Computed values

## CoSnNbO6 [P-31c]
r²SCAN+U+rVV10 results
net moment: 0.00 μB per atom

## Co3Ni intermetallic [P63/mmc, hexagonal]
DFT (r2SCAN) results
net moment: 1.51 μB per atom

## SrF2 [Pnma]
DFT (r2SCAN) results
net moment: 0.00 μB per atom

## manganese scandium titanium oxide MnScTiO5 [Cc, monoclinic]
r²SCAN+U results
net moment: 0.00 μB per atom